Computed values

tetragonal HfNi$_{4}$ in I4/m, no. 87 by r²SCAN -> density 11.17 g/cm³, mean distance to the nearest neighbour 2.449 Å, lattice constant a 5.797 Å, lattice constant c 3.656 Å, mean distance from the Hf site to its 12 nearest neighbours 2.623 Å
monoclinic Cu$_{2}$CdTiS$_{2}$Se$_{2}$ in C2, no. 5 by r²SCAN -> density 4.892 g/cm³, mean distance to the nearest neighbour 2.351 Å, lattice constant a 12.20 Å, lattice constant b 5.628 Å, lattice constant c 5.639 Å, β of the conventional cell 116.8 °
Sc4YN5 in I4/m by r²SCAN -> density 4.634 g/cm³, mean distance to the nearest neighbour 2.230 Å, lattice constant a 7.258 Å, lattice constant c 4.609 Å, mean distance from the Y site to its 6 nearest neighbours 2.344 Å
orthorhombic SnMg$_{3}$SeTe$_{3}$ in Pmm2, no. 25 by r²SCAN -> density 3.912 g/cm³, mean distance to the nearest neighbour 2.728 Å, lattice constant a 4.668 Å, lattice constant b 9.026 Å, lattice constant c 6.583 Å, mean distance from the Sn site to its 4 nearest neighbours 2.991 Å
cubic IrRhZnAl in F$\bar{4}$3m, no. 216, biaxially strained by -1.6% in the (110) plane by r²SCAN -> density 12.32 g/cm³, mean distance to the nearest neighbour 2.544 Å, shortest distance from Al to its first shell of neighbours 2.542 Å, longest distance from Al to its first shell of neighbours 2.597 Å, strain normal to the (110) plane 1.181 %
monoclinic ordered Al$_{0.25}$In$_{0.75}$P$_{0.25}$As$_{0.25}$Sb$_{0.5}$ in Cm, no. 8 by r²SCAN -> density 5.078 g/cm³, mean distance to the nearest neighbour 2.611 Å, lattice constant a 14.58 Å, lattice constant b 4.347 Å, lattice constant c 7.554 Å, β of the conventional cell 99.93 °
Be4Se3O in P-43m by r²SCAN -> density 4.248 g/cm³, mean distance to the nearest neighbour 1.946 Å, lattice constant a 4.834 Å, mean distance from Se to its 4 nearest neighbours 2.215 Å, mean distance from O to its 4 nearest neighbours 1.784 Å
tetragonal Hf$_{2}$WB$_{2}$ in P4/mbm, no. 127 by r²SCAN -> density 14.01 g/cm³, mean distance to the nearest neighbour 2.272 Å, lattice constant a 6.283 Å, lattice constant c 3.378 Å, mean distance from the Hf site to its 6 nearest neighbours 2.526 Å
tetragonal Zn$_{4}$AuCu in P4/mmm, no. 123 by r²SCAN -> density 10.30 g/cm³, mean distance to the nearest neighbour 2.618 Å, lattice constant a 3.147 Å, lattice constant c 8.495 Å, mean distance from the Zn site to its 12 nearest neighbours 2.755 Å
tetragonal ordered Cd$_{0.5}$Hg$_{0.5}$Te in P$\bar{4}$m2, no. 115, superlattice with a 2 + 2 repeat by r²SCAN -> density 6.667 g/cm³, mean distance to the nearest neighbour 2.841 Å, lattice constant a 4.652 Å, lattice constant c 13.08 Å, mean distance from Cd to its 4 nearest neighbours 2.840 Å, mean distance from Hg to its 4 nearest neighbours 2.846 Å
rhombohedral ordered Cd$_{0.25}$Mg$_{0.75}$Se$_{0.75}$Te$_{0.25}$ in R3m, no. 160 by HSE06 -> density 3.981 g/cm³, mean distance to the nearest neighbour 2.626 Å, lattice constant a 8.663 Å, lattice constant c 10.59 Å, mean distance from the Mg site to its 4 nearest neighbours 2.635 Å
rhombohedral ScCuSeTe in R$\bar{3}$m, no. 166 by PBEsol -> density 5.610 g/cm³, mean distance to the nearest neighbour 2.588 Å, lattice constant a 4.017 Å, lattice constant c 40.03 Å, mean distance from the Sc site to its 10 nearest neighbours 3.262 Å
triclinic ScAsS$_{2}$ in P1, no. 1 by PBEsol -> density 3.346 g/cm³, mean distance to the nearest neighbour 2.401 Å, lattice constant a 3.687 Å, lattice constant b 6.405 Å, lattice constant c 8.004 Å, mean distance from the As site to its 4 nearest neighbours 2.606 Å
monoclinic ordered CdBr$_{0.75}$Cl$_{1.25}$ in Pm, no. 6 by r2SCAN+D3(BJ) -> density 4.528 g/cm³, mean distance to the nearest neighbour 2.678 Å, lattice constant a 6.731 Å, lattice constant b 3.900 Å, lattice constant c 12.28 Å, β of the conventional cell 99.63 °
trigonal BaNaMg$_{2}$In$_{2}$ in P$\bar{3}$m1, no. 164 by r²SCAN -> density 3.956 g/cm³, mean distance to the nearest neighbour 3.141 Å, lattice constant a 5.085 Å, lattice constant c 8.221 Å, mean distance from the Na site to its 12 nearest neighbours 3.328 Å
monoclinic ordered Mg$_{0.25}$Cd$_{0.75}$Te$_{0.5}$S$_{0.25}$Se$_{0.25}$ in Pm, no. 6 by r²SCAN -> density 4.973 g/cm³, mean distance to the nearest neighbour 2.639 Å, lattice constant a 7.214 Å, lattice constant b 4.412 Å, lattice constant c 7.636 Å, β of the conventional cell 90.27 °
monoclinic TaVGe$_{2}$Si$_{2}$ in C2/m, no. 12 by r²SCAN -> density 8.276 g/cm³, mean distance to the nearest neighbour 2.655 Å, lattice constant a 8.755 Å, lattice constant b 3.274 Å, lattice constant c 6.527 Å, β of the conventional cell 111.7 °
tetragonal TaRhNiAu in I$\bar{4}$m2, no. 119 by r²SCAN -> density 15.37 g/cm³, mean distance to the nearest neighbour 2.723 Å, lattice constant a 3.936 Å, lattice constant c 7.528 Å, mean distance from the Au site to its 12 nearest neighbours 2.743 Å
VTe4 in C2/c by r2SCAN+D3(BJ) -> density 5.946 g/cm³, mean distance to the nearest neighbour 2.707 Å, lattice constant a 14.56 Å, lattice constant b 11.92 Å, lattice constant c 7.580 Å, β of the conventional cell 107.5 °
tetragonal Mg$_{2}$TiCu in I4/mmm, no. 139 by r²SCAN -> density 3.799 g/cm³, mean distance to the nearest neighbour 2.738 Å, lattice constant a 4.315 Å, lattice constant c 15.03 Å, mean distance from the Ti site to its 4 nearest neighbours 2.612 Å
hexagonal NaIO$_{3}$ (sodium iodate) in P6$_{3}$, no. 173 by r²SCAN -> density 3.957 g/cm³, mean distance to the nearest neighbour 1.912 Å, lattice constant a 5.800 Å, lattice constant c 5.700 Å, mean distance from the Na site to its 6 nearest neighbours 2.348 Å; vs experimental value: NaIO3 (orthorhombic, Pnma): density 4.28 g/cm³ (298 K)
chalcopyrite BeGeAs$_{2}$ by HSE06 -> density 4.874 g/cm³, mean distance to the nearest neighbour 2.298 Å, lattice constant a 5.395 Å, lattice constant c 10.84 Å, mean distance from Be to its 4 nearest neighbours 2.253 Å
SnSiSe3 in R-3 by PBEsol -> density 5.253 g/cm³, mean distance to the nearest neighbour 2.523 Å, lattice constant a 6.454 Å, lattice constant c 20.17 Å, mean distance from Si to its 6 nearest neighbours 2.465 Å
triclinic Mg$_{3}$Zn$_{3}$S$_{2}$Se$_{2}$Te$_{2}$ in P1, no. 1 by r²SCAN -> density 4.086 g/cm³, mean distance to the nearest neighbour 2.455 Å, lattice constant a 7.164 Å, lattice constant b 7.165 Å, lattice constant c 7.199 Å, mean distance from Zn to its 4 nearest neighbours 2.497 Å
Al2Se3 in R-3m by HSE06+D3 -> density 4.489 g/cm³, mean distance to the nearest neighbour 2.492 Å, lattice constant a 3.649 Å, lattice constant c 28.00 Å, mean distance from the Al site to its 6 nearest neighbours 2.586 Å; vs experimental value: Al2Se3 (defect wurtzite, P63mc): density 3.91 g/cm³
rhombohedral Ga$_{2}$Al$_{5}$P$_{4}$Bi$_{3}$ in R3m, no. 160 by r²SCAN -> density 4.865 g/cm³, mean distance to the nearest neighbour 2.461 Å, lattice constant a 4.122 Å, lattice constant c 71.34 Å, mean distance from the Bi site to its 4 nearest neighbours 2.656 Å
orthorhombic ordered Cs$_{2}$AgTa$_{0.5}$Nb$_{0.5}$Se$_{4}$ in F222, no. 22 by PBEsol -> density 5.035 g/cm³, mean distance to the nearest neighbour 2.738 Å, lattice constant a 6.025 Å, lattice constant b 14.45 Å, lattice constant c 25.04 Å, mean distance from Nb to its 4 nearest neighbours 2.417 Å
monoclinic BaSrV$_{2}$O$_{7}$ in C2, no. 5 by r²SCAN -> density 3.829 g/cm³, mean distance to the nearest neighbour 1.853 Å, lattice constant a 7.829 Å, lattice constant b 9.884 Å, lattice constant c 5.000 Å, β of the conventional cell 100.3 °
tetragonal CaPtZn$_{2}$ in P4/mmm, no. 123 by r²SCAN -> density 8.483 g/cm³, mean distance to the nearest neighbour 2.853 Å, lattice constant a 4.034 Å, lattice constant c 4.401 Å, mean distance from the Zn site to its 12 nearest neighbours 2.941 Å
Mg2Sn3PbAs4 in Pm by PBEsol -> density 6.263 g/cm³, mean distance to the nearest neighbour 2.766 Å, lattice constant a 7.021 Å, lattice constant b 4.069 Å, lattice constant c 8.787 Å, β of the conventional cell 105.7 °
monoclinic FeCo$_{2}$In$_{3}$Ga in C2/m, no. 12 by r²SCAN (remark: doubtful) -> density 8.450 g/cm³, mean distance to the nearest neighbour 2.632 Å, lattice constant a 6.182 Å, lattice constant b 8.581 Å, lattice constant c 5.261 Å, β of the conventional cell 124.1 °
triclinic Ag$_{2}$CdGeSe$_{2}$S$_{2}$ in P1, no. 1 by HSE06 -> density 5.181 g/cm³, mean distance to the nearest neighbour 2.391 Å, lattice constant a 5.951 Å, lattice constant b 5.950 Å, lattice constant c 6.993 Å, mean distance from the Ag site to its 4 nearest neighbours 2.631 Å